| crystal | case | method | remark | fraction of electrons reflected into another band |
|---|---|---|---|---|
| Ni-terminated δ-Ni2Si(100) with a flat, clean surface | cut with its top layer 0.63 Å above the next (Ni) layer, termination variant 1, primitive surface cell | r²SCAN | not checked against measurements | 0.32 |
| Al-terminated R-3c Al5Mo(0001) with a flat, clean surface | primitive surface cell | r²SCAN | not checked against measurements | 0.03 |
| Si-terminated C54 TiSi2(011) with a flat, clean surface | cut with its top layer 1.04 Å above the next (Si) layer, primitive surface cell, with a the shortest axis and c the longest | r²SCAN | not checked against measurements | 0.42 |
| R-3m CaSi2(0001), Si termination, smooth bare surface | terminated with the top layer 0.95 Å above the next ((Si)) layer, (1×1) surface cell | r²SCAN | not checked against measurements | 0.00 |